Computed values

At the DFT (r2SCAN) level, SiC-capped fcc Cu(100) with a thin, melt-quenched cap (layer areal density 45 atoms/nm², average of 2 samples, 102 Å² in-plane cell) (remark: a learned potential made the layer) shows a mean Cu-C bond length between added atoms and the substrate of 2.22 Å and a mean Cu-Si bond length between added atoms and the substrate of 2.46 Å.